First-principles data

orthorhombic CsAlSO in Imma, no. 74
functional: GGA-PBE
mean separation ⟨d⟩ between sulfur and its 2 closest neighbors: 2.293 angstrom

Si2Se3S in P1
functional: PBE+D3(BJ)
mean separation ⟨d⟩ between sulfur and its 2 closest neighbors: 2.153 angstrom

triclinic Ga2Se2S in P1, no. 1
functional: GGA-PBE
mean separation ⟨d⟩ between sulfur and its 2 closest neighbors: 2.377 angstrom

triclinic Se8S in P1, no. 1
functional: PBE+D3(BJ)
mean separation ⟨d⟩ between sulfur and its 2 closest neighbors: 2.286 angstrom